With r2SCAN, we obtain for the (01-12) surface of calcite LuBO3 (R-3c) a γ_surf of 1.15 J m⁻².

Calculations on a S1 Sb2 Te2(3 0 1) slab (Pnma, no. 62) with r²SCAN+rVV10 (remark: perhaps lowered by a distortion) yield a γ_surf of 0.33 J m⁻².

Calculations on an Er1 P1 Rh1(2 0 1) slab (Pnma, no. 62) with r2SCAN yield a γ_surf of 1.53 J m⁻².

With PBEsol, we obtain for a Ru1 Si24 Ta11(1 1 0) slab (C2, no. 5) a γ_surf of 2.27 J m⁻².

Calculations on the (10-10) surface of SrNi2Pt3 (P6/mmm) with r2SCAN yield a γ_surf of 1.69 J m⁻².

With r2SCAN, we obtain for the (20-1) surface of AgPdO2 (P2/m) (remark: may be polar) a γ_surf of 1.10 J m⁻².

Calculations on a La3 Pt1 Sn3(1 0 -1) slab (C2/m, no. 12) with r2SCAN yield a γ_surf of 0.80 J m⁻².

With r2SCAN, we obtain for the (210) surface of ScRhGe (Pnma) a γ_surf of 1.66 J m⁻².

With PBEsol, we obtain for a C3 Cr2 Nb2(2 0 1) slab (C2/m, no. 12) (no spin) a γ_surf of 2.47 J m⁻².

With r2SCAN, we obtain for the (10-10) surface of Mg2Zn7 (R-3m) a γ_surf of 0.92 J m⁻².

With r2SCAN, we obtain for the (010) surface of BaNb2O6 (Pbam) (another cut) a γ_surf of 1.24 J m⁻².

Calculations on a Fe1 Si2 Ta1(0 1 1) slab (Immm, no. 71) with r2SCAN yield a γ_surf of 2.31 J m⁻².